* CsCuZrSe2S (Cmcm): r²SCAN compression modulus 39 GPa